r2SCAN+rVV10 gives Na7InS3 (space group P4/nmm) a highest magnetic moment on any atom of 0.09 Bohr magnetons, a magnetisation μ_0M of 0.00 T, an absolute value of the spin polarization at E_F of 0.0 % and a ferromagnetic stabilization energy relative to the lowest competing magnetic order of 5 meV per magnetic atom.
DFT (r2SCAN) predicts that CaSc2 (space group I4/mmm) has a highest magnetic moment on any atom of 0.50 Bohr magnetons, a magnetisation μ_0M of 0.00 T, an absolute value of the spin polarization at E_F of 0.0 % and a ferromagnetic stabilization energy relative to the lowest competing magnetic order of -10.1 meV per magnetic atom.